Computed values

## ZrN (P-62m)
PBEsol results
formation energy: -1.62 eV atom⁻¹
expt.: ZrN (Fm-3m): formation enthalpy = -365.3 kJ/mol (298.15 K)

## tetragonal TaTiAlMo5 (#107)
r2SCAN results
DOS within ~0.2 eV of EF: 0.871 states/eV per atom

## hexagonal Ag12Al5Sn (#189)
r2SCAN results
volume: 17.1 Å³/atom

## tetragonal Cu8Ru (#139)
r2SCAN results
single-crystal elastic constant C33: 204.2 GPa
single-crystal elastic constant C44: 89.92 GPa
Poisson's ratio (Voigt–Reuss–Hill average): 0.368
aggregate compressional wave velocity VP: 5.054 km s⁻¹
polycrystalline transverse sound velocity: 2.307 km s⁻¹
θD from elastic constants: 340.4 K

## orthorhombic Ta6W5Co (#71)
HISS results
calculated electronic band gap: 0.00 eV

## rhombohedral NaBiS2 (#160)
PET-OMat-S (machine-learned potential) results
remark: without LO-TO splitting
highest Γ-point phonon frequency: 248 cm^-1

## triclinic ordered Sr5N2Se0.5S1.5 (#1), -1% biaxial strain in the (010) plane
r2SCAN results
volume: 25.1 Å³/atom

## tetragonal EuAgTeF (#129)
SevenNet-0 (machine-learned potential) results
Hill shear modulus: 17.27 GPa
isotropic Young's modulus in the Voigt–Reuss–Hill (VRH) scheme: 46.76 GPa
single-crystal elastic constant C11: 80.15 GPa
single-crystal elastic constant C12: 38.00 GPa
single-crystal elastic constant C13: 44.44 GPa
single-crystal elastic constant C33: 67.06 GPa

## Cs2AuH5 (I4mm)
HSE06 results
conduction-band effective mass: 0.78 m_e

## triclinic C18H4Cl4N4S4 (#2), at 2 GPa
TASK results
remark: doubtful
conduction-band effective mass: 1.36 m_e

## trigonal Sr3Ag2Zn2Sb4 (#164), +2.25% shear strain between [1-100] and [0001]
r2SCAN results
DOS within ~0.4 eV of EF: 0.073 states/eV per atom
strain-induced change in total energy: 0.835 meV/atom
shear stress: 0.437 GPa

## SrSnO3 (Imma), +2.4% uniaxial strain along [010]
r2SCAN results
conduction-band effective mass: 0.33 m_e